{"formula": "VTcB", "sg": "Cmcm", "xc": "r2SCAN", "atomic volume [Å³/atom]": 11}